| formula | symmetry | system | theory | remark | result |
|---|---|---|---|---|---|
| TaZrC<sub>2</sub> | #123 | (1 1 0) facet, d<sub>slab</sub> = 4.6 Å | r²SCAN | doubtful: it includes the strain energy of another functional's geometry | specific surface energy 1.75 J m-2 |
| MgSr<sub>2</sub>B<sub>2</sub>S<sub>6</sub> | #12 | (1 0 0) facet, d<sub>slab</sub> = 9.7 Å | PBE | - | computed smallest direct gap 1.605 eV |
| Ti<sub>3</sub>HfS<sub>7</sub>O | #38 | - | PBE | - | heat of formation -1.41 eV per atom |
| B<sub>2</sub>AsSb | #160 | - | PBEsol | - | computed largest spacing between adjacent energy levels near the Fermi level 0.591 eV; computed E<sub>gap</sub> (HOMO-LUMO) 0.591 eV |
| HfGeZr<sub>2</sub>O<sub>8</sub> | #111 | - | revTPSS | doubtful: it includes the strain energy of another functional's geometry | energy of mixing ΔE<sub>mix</sub> (reference states: HfZrO<sub>4</sub> and GeZrO<sub>4</sub>, both in space group Pban) -36.58 meV per atom |
| cubic rubidium tetrahydroborate | #216 | (0 0 1) facet, d<sub>slab</sub> = 7.0 Å | PBEsol | - | computed band gap 5.95 eV |
| Li2Fe2PAs | P4mm | - | PBEsol | - | a 3.701 Å; mass density 4.686 g cm⁻³; average nearest-neighbor distance ⟨d<sub>NN</sub>⟩ 2.369 Å; mean separation ⟨d⟩ between arsenic and its 4 closest neighbors 2.319 Å |
| Ta2Co | I4/mcm | (101) surface, 5.8 Å film | PBE | - | near-Fermi-level density of states (DOS, window half-width ≈ 0.2 eV) 1.288 states/eV per atom |